Computed values

Within r²SCAN+rVV10, a regular Si-O bond near the interface of SiO2 on the polar faces of 4H-SiC (1.7 Å into the amorphous SiO2 from interface 1, the Si face, (0001), of 4H-SiC against SiO2, total charge 0, reaction: Si-O + H2 → Si-H + H-O) (remark: one path at one site in one model; not checked against measurements) is found to have an energy of the initial state relative to the neutral site alone and H2 in the gas of 0.57 eV, an energy of the transition state relative to the neutral site alone and H2 in the gas of 3.59 eV and an energy of the final state relative to the neutral site alone and H2 in the gas of 2.48 eV.
Within r²SCAN+rVV10, oxygen vacancy (V_O) close to the interface between amorphous Al₂O₃ and amorphous InGaZnO₄ (1.6 Å into the amorphous InGaZnO4 from interface 2, total charge 0, reaction: the O vacancy + H2 → 2 H on its cations) (remark: one path at one site in one model; not checked against measurements) is found to have an energy of the initial state relative to the neutral site alone and H2 in the gas of 0.52 eV, an energy of the transition state relative to the neutral site alone and H2 in the gas of 1.70 eV and an energy of the final state relative to the neutral site alone and H2 in the gas of 0.77 eV.
Within HISS, oxygen vacancy (V_O) close to the interface between amorphous SiO₂ and amorphous InGaZnO₄ (2.2 Å into the amorphous InGaZnO4 from interface 1, total charge 0, reaction: the O vacancy + H2 → 2 H on its cations) (remark: one path at one site in one model; may include a change elsewhere in the stack; not checked against measurements) is found to have an energy of the initial state relative to the neutral site alone and H2 in the gas of 0.39 eV, an energy of the transition state relative to the neutral site alone and H2 in the gas of 1.20 eV and an energy of the final state relative to the neutral site alone and H2 in the gas of 0.31 eV.
Within r²SCAN+rVV10, oxygen vacancy (V_O) close to the interface between amorphous HfO₂ and amorphous In₃GaZn₂O₈ (2.9 Å into the amorphous In3GaZn2O8 from interface 1, total charge 0, reaction: the O vacancy + H2 → 2 H on its cations) (remark: one path at one site in one model; the reactants have a lower arrangement; not checked against measurements) is found to have an energy of the initial state relative to the neutral site alone and H2 in the gas of 0.82 eV.